Calculated properties

At the MS-B86bl level, Y2MoWAs6 [Pm] shows a computed bandgap energy of 0.00 eV.
According to PET-OMAD-S (machine-learned potential), a neutral P-on-Si antisite in Y4SiPTe2 [P2/m] (32-atom cell, from the pure elements) has an E_f of -1.82 eV.
At the HISS level, a neutral Mn-on-Sb antisite (4-fold site) in YbMnSb2 [P4/nmm] (32-atom cell) shows a net spin magnetisation per cell of 4 μ_B and a max. atomic spin moment ms of 4.199 μ_B.
At the SevenNet-l3i5+D3(BJ) (machine-learned potential) level, the neutral V_Al defect (site 2 of 4) in Ga4Al4Se7S [P3m1] (48 atoms per supercell, pure elements as reference) shows an E_f of 2.24 eV.